formula; symmetry; case; method; remark; result
rutile tin dioxide; -; Cd_Sn, net spin moment: 2 μB for charge 0, 1 μB for charge -1; DFT-r2SCAN; -; "configuration coordinate displacement ΔQ for the 0/-1 transition 1.18 amu^½ Å; largest atom displacement on changing charge state, 0/-1 0.06 Å"
In₀.₅Ga₀.₅As(110) (clean surface); -; Cl atom (bonded to In of the surface) of reacted Cl2 (split into Cl (on In) and Cl (on As)), coverage 0.69 × 10¹⁴ cm⁻²; r²SCAN on r²SCAN+rVV10 geometries; "the alloy is an ordered stand-in; other products may be lower"; "ground-state Bader charge of Cl -0.62 e; Bader charge on Cl in the core-hole state, including the charge of the hole 0.06 e; increase in the adsorbate's Bader electron population with the core hole (an overestimate of the charge transfer) 0.29"
cluster of 3 Fe atoms on adsorbate-free tetragonal W₂N(001) isostructural with β-Mo₂N; -; energetically lowest form found, including reactive binding to the surface; r²SCAN+rVV10; "this method missed its lab check; it reacts with the surface, and a lower structure may well be missing; the slab's magnetism may be an artefact; its magnetic state differs between methods; the surface is metastable, as it has a lower form"; "binding energy per atom relative to isolated adatoms (positive = bound) 0.04 eV; formation energy per atom relative to the bulk metal -0.08 eV; cluster binding energy per atom with respect to atoms in vacuum (> 0 if bound) 4.97 eV"
organosilica glass (SiCOH) with Si:CH3 = 3:1 (model composition Si₃₀C₁₀O₅₅H₃₀); -; reaction Si-O + H2S → Si-SH + H-O of one molecule with one Si-O bond, breaking one 1.62 Å bond, chosen for its low saddle-point energy, between an attacked Si with 4 O ligands and a leaving O linking 2 Si at an angle of 122°; rev-vdW-DF2 on r²SCAN+rVV10 geometries; "the same calculation in r2SCAN+rVV10 missed its lab check on reaction energies; the glass is a bond-switching model"; energy change on reaction, starting from the free gas and the gas-free glass (negative when favoured) 0.49 eV
amorphous In-Zn-O with In:Zn = 1:2; -; "In atom (neighbours O at 2.08, 2.09, 2.22 and 2.27 Å; nearest metal Zn at 2.97 Å; 1.92 Å from the defect) with the most spin in its sphere at an O vacancy with one H 3.9 Å away (charge 0; as H on metal; the missing O was bonded to 1 In and 3 Zn; the metals nearest to the vacant site are In at 1.9 Å, Zn at 1.9 Å, In at 2.4 Å, In at 2.6 Å and Zn at 3.2 Å)"; HSE06 on r²SCAN geometries; "a learned potential made the glass; it may ionize in a larger cell; this form is never the stable one in HSE06"; "s-projected atomic spin population (PAW sphere) 0.071 electrons; l = 1 projected spin population in the atom's PAW augmentation sphere 0.044 electrons; atomic d spin population ρd within the PAW radius 0.008 electrons"
aluminum nitride; -; Y_Al–Hf_Al pair, charge 0, spin 1/2, about C1 symmetry, nucleus: Al with 4 N at 1.87 to 1.89 Å, 3.18 Å from the atom with the most spin; DFT-HSE06; the isotropic part lacks core polarization; "²⁷Al principal hyperfine constant Aii (smallest in magnitude) 21.6 MHz; principal ²⁷Al hyperfine coupling of second-largest magnitude 21.8 MHz; largest-magnitude principal value of the ²⁷Al hyperfine tensor 24.6 MHz"
second intermediate in the aqueous cleavage of the Si-Si bond of Si(OH)3-Si(GeH3)3 (a cluster model of SiGe) by HF; -; "3 further explicit waters, etchant at 1 mol/L, associative path; at this point: with the bond broken and a new group on the center"; B3LYP-D4/C-PCM; -; "distance between the central Si and the leaving Si 4.105 Å; Si–F bond distance (new bond) 1.602 Å; entering group–reaction centre–leaving group bond angle 152 deg"
NH* + O* → OH* + N* step on the Al-terminated (10-11) facet of Ni₂Al₃; -; -; r²SCAN+rVV10//rev-vdW-DF2; "the same calculation in rev-vdW-DF2 missed its lab check; a much lower path may exist"; Ea relative to separately adsorbed reactants 1.92 eV
reaction CH3OH* → CH3* + OH* on Ru(10-15) precovered with 1.2 dmbd per nm²; -; 1.69 nm² cell, dmbd: 2,3-dimethylbutadiene; RPBE//rev-vdW-DF2; not checked against measurements; ΔrE for separately adsorbed species -1.38 eV
oxidative addition [Ir(Me-amd)(CO)₂] + SiH₄ → [IrH(Me-amd)(SiH₃)(CO)₂] in the gas phase; -; Me-amd: N,N'-dimethylacetamidinate; ωB97M-V//ωB97X-D3(BJ); this method missed its lab check on transition metals' reaction enthalpies; "Gibbs free energy change for the reaction at 100 °C and 1 bar -7.8 kJ/mol; Gibbs free energy change for the reaction at 200 °C and 1 bar 6.7 kJ/mol; Gibbs free energy change for the reaction at 300 °C and 1 bar 21.0 kJ/mol; Gibbs free energy change for the reaction at 400 °C and 1 bar 35.1 kJ/mol"
Al₂Ca; Fd-3m; Vac_Ca–Oᵢ pair; RPBE + defect scattering theory; not checked against measurements; specific residual resistivity (dilute limit) 15.1 μΩ cm per at.%
an adatom of F on free-standing monolayer MoS2 (2H) under 2% biaxial compression; -; -; r²SCAN+rVV10; not checked against measurements; binding energy of the free neutral atom to the sheet (positive if bound) 1.37 eV
the gas-phase abstraction Ru(EtCp)2 + F → Ru(cyclo[C(CHCH3)CHCHCHCH])(EtCp) + HF; -; -; transition-state theory with Eckart tunneling on r²SCAN-D4//ωB97X-D3(BJ); "not checked against measurements; in ωB97M-V at 300 °C it's limited by collisions, so only an upper bound; overstated, as the saddle lies below the reactants; another path may be far faster"; "log₁₀ of the rate coefficient in cm³ molecule⁻¹ s⁻¹ at 100 °C in the high-pressure limit -9.3; log₁₀ of the rate coefficient in cm³ molecule⁻¹ s⁻¹ at 200 °C in the high-pressure limit -9.2; log₁₀ of the rate coefficient in cm³ molecule⁻¹ s⁻¹ at 300 °C in the high-pressure limit -9.2; log₁₀ of the rate coefficient in cm³ molecule⁻¹ s⁻¹ at 400 °C in the high-pressure limit -9.2"
amorphous indium gallium zinc oxide with an atomic ratio of In:Ga:Zn = 1:4:1; -; "O atom (bonded to 3 Ga and 1 Zn; to 3 Ga without the defect; 3.95 Å from the defect) at an O vacancy holding two H (charge +2; as one H on metal and a hydroxyl; the missing O was bonded to 1 In, 1 Ga and 1 Zn; nearest metals Ga at 2.0 Å, In at 2.2 Å, Zn at 2.2 Å, Ga at 3.2 Å and Ga at 3.8 Å)"; HSE06 on r²SCAN geometries; "such values missed their lab check; a learned potential made the glass"; ¹⁷O QCC (C_Q) 3.95 MHz
a single Si adatom on bare MgO(100); -; -; HSE06+D3(BJ)//r²SCAN+rVV10; not checked against measurements; adatom binding energy relative to the free atom (negative = bound) -2.310 eV
silicon; Fd-3m; Li interstitial at the (111) coherent twin boundary, charge state +1; r²SCAN (VASP); not checked against measurements; segregation energy at the lowest-energy site in the fault (negative = bound) -0.133 eV
CdTe (F-43m) with Li on 3.12% of the Cd sites (4.5×10²⁰ cm⁻³); -; periodic array of neutral dopants, at the undoped r2SCAN+rVV10 lattice, no spin-orbit coupling; HSE06 on r²SCAN geometries; not checked against measurements; "Fermi-surface band velocity as a fraction of the undoped band's, corrected for folding by the dopant superlattice 0.98; spectral weight of the unfolded band at the Fermi surface 98 %; lithium admixture in the band at the Fermi energy 0.2 %; Fermi-surface band character from the original atom on the dopant site, before substitution 0.5 %"
(0001) surface of β-Si₃N₄ covered with NH₂ (6.0 nm⁻²) and NH (6.0 nm⁻²); -; "reaction Si-N-H* + TaCl5 → Si-N-TaCl4* + HCl (next cycle's ligand exchange; following N-H* + SiCl4 → N-SiCl3* + HCl and then N-SiCl3* + NH3 → N-SiCl2(NH2)* + HCl and then N-SiCl2(NH2)* + NH3 → N-SiCl(NH2)2* + HCl and then N-SiCl(NH2)2* + NH3 → N-Si(NH2)3* + HCl; the grafted Si is bonded to one NH of the surface), 1.50 nm² supercell"; r²SCAN+rVV10; -; Δμz per cell (z outward, surface after the step minus surface before, any gaseous product removed) -1.08 e Å
antipolar orthorhombic (Pbca) ZrO2; -; clamped to the polar phase's (101) plane at +1% biaxial strain, in its own lowest orientation; r²SCAN+rVV10; not checked against measurements; "pseudocubic lattice parameter, shortest axis 5.054 Å; bpc (apc ≤ bpc ≤ cpc) 5.111 Å; maximum pseudocubic lattice parameter 5.282 Å"
interstitial H near the interface of Si₃N₄ on the polar faces of GaN; -; 2.3 Å inside GaN from interface 1, where its (0001) Ga face meets Si₃N₄, bonds to 1 N in charge state +1 and to 2 Ga in charge state -1; DFT-r2SCAN; "one site in one model; the same calculation in HSE06 missed its lab check"; defect effective U parameter centered on charge state 0 -1.70 eV
reaction Ir(MeCp)(chd)* → Ir(cyclo[CH2CHCHCHCHCH])(MeCp)* + H* on Ir(211); -; chd: 1,3-cyclohexadiene; optB88-vdW//rev-vdW-DF2; "the same calculation in rev-vdW-DF2 missed its lab check; an adsorbate's ring lies on the surface, and has nearly left its metal; DFT didn't follow the whole path"; energy barrier for the surface reaction from the adsorbed initial state 1.01 eV
short-circuited W(110)/Hf₀.₅Zr₀.₅O₂(001)/W(110) capacitor with a polar Pca2_1 film; -; 8 cation planes thick, ordered alloy, bcc W strained to fit the film, abrupt single-domain model, polarization counted from cubic fluorite, with 1 O removed for each outermost cation at its top interface, polarized away from the top interface; r²SCAN+rVV10; not checked against measurements; internal electric field along the film normal (positive along the polarization) 3.5 MV/cm
decomposition of TaCl₅* to TaCl₄* + Cl* over aluminum-terminated Al₃Ta(110) with preadsorbed hydrogen (17.2 atoms/nm²); -; surface cell area 1.4 nm²; RPBE//rev-vdW-DF2; "the surface itself rearranges; the search may have missed a lower arrangement of the layer; may include a further rebuilding of the surface; any barrier to entering the layer is left out"; transition-state energy relative to the gas-phase reactant -0.23 eV
HfO2; Pca21; Sr on Hf's site, net spin 1 μB at charge -1 and 0 μB at charge -2; DFT-HSE06; "one charge is never the lowest (negative U); such energies were too low in their lab check"; "vertical emission energy for recombination of a conduction band electron with the defect in charge state -1 3.36 eV; vertical optical transition energy for hole ionization at q = -1 2.73 eV"